Simulation summary

Q: What does a mean-field microkinetic model on rev-vdW-DF2 (worse than guessing on published processes) give for Rh thermal ALD on Rh(111) (precursor: Rh(C5H5)(C2H4)2, reactant: H<sub>2</sub>) (doses: 10 Pa for 2 s then 100 Pa for 10 s, with 5 s purges) (remark: this model missed its lab check; the model has no sink for the precursor's carbon, so any that stays limits growth; no growth of Rh, with solid C favoured; that may be false, as this functional puts deposition too far uphill)?
A: The net Rh GPC at 100 °C is 0.029 atoms/nm² and the net Rh GPC at 200 °C is 0.12 atoms/nm².

Task: estimate the a mean-field microkinetic model on rev-vdW-DF2 (worse than guessing on published processes) result for thermal ALD of RhSi on Si-terminated MnP-type RhSi(011) (axes b < a < c) from Rh(acac)(CO)2, then SiH2Cl2 (doses: 10 Pa for 2 s then 100 Pa for 10 s, with 5 s purges, acac: acetylacetonate) (remark: this model missed its lab check; growth from the precursor alone may be false; the precursor already loosens a ligand as it lands; the model has no sink for the precursor's carbon, so any that stays limits growth; some by-products' volatility is assumed; no growth of RhSi, with solid SiO2 favoured; that may be false, as this functional puts deposition too far uphill; not yet steady).
Answer: net Rh GPC at 200 °C 0.00 atoms/nm², net Si GPC at 200 °C 0.0051 atoms/nm², net Rh GPC at 300 °C 0.020 atoms/nm² and net Si GPC at 300 °C 0.026 atoms/nm²